a-HfO₂/a-InGa₃Zn₂O₈ stack, added F atom (bonded to 1 Ga at 1.92 Å, 1 Zn at 1.96 Å and 1 Hf at 2.60 Å; 0.8 Å into the amorphous InGa3Zn2O8 from the interface) at an O vacancy with added F (charge +1; 0.8 Å into the amorphous InGa3Zn2O8 from the interface) in a stack; HSE06 ΔSCF (remark: atoms' shifts narrowly missed their lab check; one small model of the interface; includes a wider rearrangement of the stack); F 1s photoelectron binding energy Eb (from the a-InGa₃Zn₂O₈ valence-band top, scale anchored to one experimental line): 683.37 eV
gaseous dicarbonyl(cyclopentadienyl)cobalt (CoCp(CO)2), C atom (bonded to O and Co; one of 2 alike), in the isolated-molecule limit; PBEsol ΔSCF on r2SCAN+rVV10 geometries; C 1s binding energy (referenced to the vacuum level, calibrated to one measured line): 292.87 eV; C 1s BE shift from C with 4 bonded H neighbors in CH₄ vapor: 2.03 eV
wurtzite ZnO, (0001) film at +2% biaxial strain; DFT (r2SCAN) (remark: the same calculation in r2SCAN+rVV10 missed its lab check); ε∞ perpendicular to c: 4.39; high-frequency dielectric constant parallel to the c axis: 4.36
aqueous-phase oxidation of SiF₃-GeH₃ (a cluster representing SiGe) at the Si-Ge bond by the HO₂⁻ ion, 3 additional explicit water molecules, 1 M etchant, stepwise oxidation; PBE0-D3(BJ)/SMD//B3LYP-D4 (remark: this method missed its lab check; the change with temperature is unreliable; ωB97M-V's barriers for Ge and SiGe are far above those from measured etch rates); log₁₀(k_TST/s⁻¹) per bond (80 °C, [etchant] = 1 M): 8.2